CaCu4Sb2 (R-3m) was studied in r²SCAN+SOC, where its ΔE_f equals -0.28 eV per atom.
iron monosilicide (Pm-3m, no. 221) (+1% biaxial strain parallel to (001)) was studied in r2SCAN meta-GGA (remark: doubtful), where its average band velocity magnitude at E_F equals 1.564 10⁵ m/s.